| compound | symmetry | theory | remark | highest Γ-point phonon frequency [cm-1] |
|---|---|---|---|---|
| Nowotny–Juza LiMgAs | - | DFT-HSE06 | without LO-TO splitting | 323 |
| tetragonal calcium magnesium antimonide CaMg₅Sb₄ | I4̄m2 | r2SCAN+rVV10 | without LO-TO splitting | 295 |